Simulation summary

At the DD-PBE0 on HSE06 geometries level, Mo substituting for Ti (Mo(Ti)) in rutile TiO2 (P4_2/mnm, no. 136) (charge +1, spin 1/2, about Cs symmetry, nucleus: Mo with 6 O at 1.79 to 2.09 Å, part of the defect and with the most spin) (remark: not checked against measurements; its structure isn't quite that of the measured centre) shows a quadrupole coupling eQVzz/h of ⁹⁵Mo of -5.12 MHz.